First-principles data

| Compound | Symmetry | Case | Theory | Result |
|---|---|---|---|---|
| AuAg(0 1 0) slab | #59 | 6.1 Å film | PBEsol | average nearest-neighbor distance 2.838 Å; distance between the top and bottom atomic planes of the slab 4.043 Å; smallest interatomic separation 2.830 Å |
| MgIn5 | - | (10-10) film, about 10 Å thick ({11-20} on the underlying hexagonal axes), with Cd for the outermost In | PBE | average nearest-neighbor distance 3.076 Å; vertical distance between the top and bottom atoms 7.764 Å; nearest-neighbour separation between a substitutional atom and the host film 3.009 Å |